Computed values

Lu2CrO6 in I-42m, shear strain of +1.5% between the [110] and [001] directions; DFT (r2SCAN); avg. NN distance rNN: 1.896 Å; min. Lu–1NN distance: 2.220 Å; d_max from Lu to its first coordination shell: 2.253 Å
TaCrC in P3m1, ε_biax = +1.5% in the (11-20) plane, all other strains zero; DFT (r2SCAN); avg. NN distance rNN: 2.052 Å; min. Cr–1NN distance: 1.992 Å; d_max from Cr to its first coordination shell: 2.012 Å